## initially bare tetragonal SrTiO3(001), SrO-ended, after replacing 5.0 O per nm² by S, surface unit cell of 1.21 nm²
r²SCAN+rVV10 results
broken back-bond count per simulation cell: 0

## originally adsorbate-free Ge(100) with buckled dimer rows in p(2×2) order, with 3.1 S nm⁻² added by adsorption, surface unit cell of 1.28 nm²
r²SCAN+rVV10 results
remark: a rebuilt layer, which a real surface needn't reach
broken back-bond count per simulation cell: 2